r2SCAN with HSE06's shift gives amorphous Ge15Se85 (remark: a learned potential made the glass; this method failed a lab check: Tauc gap, between like materials) a theoretical E_Tauc of 1.543 eV.
r2SCAN with HSE06's shift predicts that amorphous Ge14Se47Te39 (remark: a learned potential made the glass; this method failed a lab check: Tauc gap, between like materials) has a theoretical E_Tauc of 0.979 eV.
r2SCAN with HSE06's shift predicts that amorphous Si73B16Al11 oxide (remark: a learned potential made the glass) has a theoretical E_Tauc of 7.410 eV and an index of refraction at 633 nm of 1.470.
r2SCAN with HSE06's shift predicts that amorphous aluminum silicon zirconium oxide (Si/(Al+Si+Zr) = 0.16, Zr/(Al+Si+Zr) = 0.11) (remark: a learned potential made the glass) has a theoretical E_Tauc of 5.843 eV and an index of refraction at 633 nm of 1.702.
r2SCAN with HSE06's shift predicts that a-SiBON (36.6 at.% Si, 4.5 at.% B, 16.5 at.% O and 42.4 at.% N) (remark: a learned potential made the glass) has a theoretical E_Tauc of 4.546 eV and an index of refraction at 633 nm of 1.916.
r2SCAN with HSE06's shift predicts that a-SiMgON (32.1 at.% Si, 11.9 at.% Mg, 15.7 at.% O and 40.3 at.% N) (remark: a learned potential made the glass) has a theoretical E_Tauc of 4.886 eV and an index of refraction at 633 nm of 1.896.
r2SCAN with HSE06's shift predicts that a-SiAlON (38.3 at.% Si, 3.8 at.% Al, 9.3 at.% O and 48.7 at.% N) (remark: a learned potential made the glass) has a theoretical E_Tauc of 4.521 eV and an index of refraction at 633 nm of 1.966.
r2SCAN with HSE06's shift gives amorphous hafnium silicon aluminum oxide (Si/(Hf+Si+Al) = 0.29, Al/(Hf+Si+Al) = 0.05) (remark: a learned potential made the glass) a theoretical E_Tauc of 5.766 eV and an index of refraction at 633 nm of 1.918.
r2SCAN with HSE06's shift gives amorphous aluminum strontium silicon oxide (Sr/(Al+Sr+Si) = 0.27, Si/(Al+Sr+Si) = 0.17) (remark: a learned potential made the glass) a theoretical E_Tauc of 5.759 eV and an index of refraction at 633 nm of 1.643.
r2SCAN with HSE06's shift predicts that amorphous hafnium titanium lutetium oxide (Ti/(Hf+Ti+Lu) = 0.35, Lu/(Hf+Ti+Lu) = 0.05) (remark: a learned potential made the glass) has a theoretical E_Tauc of 4.289 eV and an index of refraction at 633 nm of 2.191.
r2SCAN with HSE06's shift gives a-Se-As-Ge (26 at.% As and 8 at.% Ge, balance Se) (remark: a learned potential made the glass; this method failed a lab check: Tauc gap, between like materials) a theoretical E_Tauc of 1.732 eV.
r2SCAN with HSE06's shift gives amorphous tantalum hafnium titanium oxide (Ta0.83Hf0.11Ti0.06O2.415) (remark: a learned potential made the glass) a theoretical E_Tauc of 4.597 eV and an index of refraction at 633 nm of 2.099.
r2SCAN with HSE06's shift gives a-Se-Ge-Sb (14 at.% Ge and 14 at.% Sb, balance Se) (remark: a learned potential made the glass; this method failed a lab check: Tauc gap, between like materials) a theoretical E_Tauc of 1.627 eV.
r2SCAN with HSE06's shift gives a-Sb-Se-Te (27 at.% Se and 14 at.% Te, balance Sb) (remark: a learned potential made the glass; this method failed a lab check: Tauc gap, between like materials) a theoretical E_Tauc of 0.465 eV.
r2SCAN with HSE06's shift predicts that amorphous indium silicon zinc tin oxide (Si/(In+Si+Zn+Sn) = 0.27, Zn/(In+Si+Zn+Sn) = 0.23, Sn/(In+Si+Zn+Sn) = 0.19) (remark: a learned potential made the glass) has a theoretical E_Tauc of 2.878 eV and an index of refraction at 633 nm of 1.885.
r2SCAN with HSE06's shift gives amorphous silicon boron oxide (B/(Si+B) = 0.36) (remark: a learned potential made the glass) a theoretical E_Tauc of 8.376 eV and an index of refraction at 633 nm of 1.455.
r2SCAN with HSE06's shift gives amorphous Al54Hf37Y9 oxide (remark: a learned potential made the glass) a theoretical E_Tauc of 5.809 eV and an index of refraction at 633 nm of 1.879.
r2SCAN with HSE06's shift gives a-S-Ge-Se (27 at.% Ge and 14 at.% Se, balance S) (remark: a learned potential made the glass; this method failed a lab check: Tauc gap, between like materials) a theoretical E_Tauc of 2.168 eV.
r2SCAN with HSE06's shift predicts that amorphous boron sodium aluminum oxide (Na/(B+Na+Al) = 0.21, Al/(B+Na+Al) = 0.1) (remark: a learned potential made the glass) has a theoretical E_Tauc of 7.134 eV and an index of refraction at 633 nm of 1.490.
r2SCAN with HSE06's shift gives a-SiSrON (26.2 at.% Si, 16.1 at.% Sr, 36.4 at.% O and 21.4 at.% N) (remark: a learned potential made the glass) a theoretical E_Tauc of 5.049 eV and an index of refraction at 633 nm of 1.785.
r2SCAN with HSE06's shift gives a-SiBON (27.5 at.% Si, 12.9 at.% B, 29.8 at.% O and 29.8 at.% N) (remark: a learned potential made the glass) a theoretical E_Tauc of 4.841 eV and an index of refraction at 633 nm of 1.717.
r2SCAN with HSE06's shift predicts that amorphous titanium lanthanum hafnium silicon oxide (La/(Ti+La+Hf+Si) = 0.21, Hf/(Ti+La+Hf+Si) = 0.14, Si/(Ti+La+Hf+Si) = 0.1) (remark: a learned potential made the glass) has a theoretical E_Tauc of 4.399 eV and an index of refraction at 633 nm of 2.161.
r2SCAN with HSE06's shift gives a-S-Ge-Se (37 at.% Ge and 13 at.% Se, balance S) (remark: a learned potential made the glass; this method failed a lab check: Tauc gap, between like materials) a theoretical E_Tauc of 2.055 eV.
r2SCAN with HSE06's shift predicts that amorphous titanium tantalum aluminum oxide (Ta/(Ti+Ta+Al) = 0.36, Al/(Ti+Ta+Al) = 0.11) (remark: a learned potential made the glass) has a theoretical E_Tauc of 4.302 eV and an index of refraction at 633 nm of 2.168.